Crystal & Case & Method & Remark & Thermodynamic threshold (T = 0 K) [eV] \\
\hline
gas-phase dissociative ionization e⁻ + AlCl(NMe2)2 → Al(NMe2)2⁺ + Cl + 2 e⁻ & - & B2GP-PLYP-D3(BJ)//ωB97X-D3(BJ) & not checked against measurements & 11.42 \\
gas-phase ion-pair formation e⁻ + Mo(MeCp)(CO) → Mo(MeCp)⁻ + CO⁺ + e⁻ & - & ωB97M-V//ωB97X-D3(BJ) & not checked against measurements; a ground state's spin is unsure & 15.41 \\
gas-phase dissociative ionization e⁻ + Te(tBu)F → Te(tBu) + F⁺ + 2 e⁻ & - & r²SCAN-D4//ωB97X-D3(BJ) & not checked against measurements & 21.14 \\
the gas-phase dissociative ionization e⁻ + W(OMe)4 → W(OMe)3⁺ + OCH3 + 2 e⁻ & - & ωB97M-V//ωB97X-D3(BJ) & not checked against measurements & 9.47 \\
the gas-phase ion-pair formation e⁻ + ReO2(OMe) → ReO2⁻ + OCH3⁺ (rearranged) + e⁻ & - & ωB97M-V//ωB97X-D3(BJ) & not checked against measurements & 9.38 \\
gas-phase EI fragmentation Si(O)HBr + e⁻ → [SiOBr]⁺ + H + 2e⁻ & - & PBE0-D3(BJ)//ωB97X-D3(BJ) & not checked against measurements & 12.49 \\
dissociative electron ionisation of an isolated WOCl2 molecule giving neutral WOCl, Cl⁺ and 2 outgoing electrons & - & CCSD(T)//ωB97X-D3(BJ) & not checked against measurements; some of this molecule's thresholds have a large triples correction; a ground state's spin is unsure & 17.48 \\
dissociative electron ionisation of an isolated GeO(OH)2 molecule giving neutral Ge(OH)2, O⁺ and 2 outgoing electrons & - & ωB97M-V//ωB97X-D3(BJ) & not checked against measurements & 17.11 \\
the gas-phase dissociative electron attachment e⁻ + PbBr2 → PbBr⁻ + Br & - & PBE0-D3(BJ)//ωB97X-D3(BJ) & not checked against measurements & 1.63 \\
dissociative electron ionisation of an isolated MoCl5(SH) molecule giving neutral MoCl4(SH), Cl⁺ and 2 outgoing electrons & - & ωB97M-V//ωB97X-D3(BJ) & not checked against measurements & 13.78 \\
dissociative electron ionisation of an isolated MoO2Br2 molecule giving neutral MoOBr2, O⁺ and 2 outgoing electrons & - & PBE0-D3(BJ)//ωB97X-D3(BJ) & not checked against measurements & 19.66 \\
gas-phase dissociative electron attachment e⁻ + Zn(OMe)2 → Zn(OMe) + OCH3⁻ & - & B2GP-PLYP-D3(BJ)//ωB97X-D3(BJ) & not checked against measurements & 2.04 \\
gas-phase dissociative electron attachment e⁻ + Sn(acac) → Sn + acac⁻ & acac: acetylacetonato & PBE0-D3(BJ)//ωB97X-D3(BJ) & not checked against measurements; an atom's spin-orbit lowering may be too small & 0.86 \\
gas-phase dissociative electron attachment e⁻ + HfBr(NMe2)3 → Hf(NMe2)3⁻ + Br & - & PBE0-D3(BJ)//ωB97X-D3(BJ) & not checked against measurements & 4.88 \\
the gas-phase dissociative electron attachment e⁻ + SiH(SH) → SiH⁻ + SH & - & PBE0-D3(BJ)//ωB97X-D3(BJ) & not checked against measurements & 2.46 \\
fragmentation of gaseous Ni(PF3)2 into Ni(PF3) and PF3⁻ upon electron capture & - & B2GP-PLYP-D3(BJ)//ωB97X-D3(BJ) & not checked against measurements & 2.17 \\